[r2SCAN] CaMg5N4 in C2: mean distance from Ca to its 4 nearest neighbours = 2.362 Å, mean distance from Mg to its 4 nearest neighbours = 2.176 Å